crystal, symmetry, system, functional, calculated E_gap [eV]
ordered ZnS0.5Se0.5, "Cm, No. 8", ordered Cm structure with 44% unlike-atom pairs, HSE06 hybrid DFT, 2.7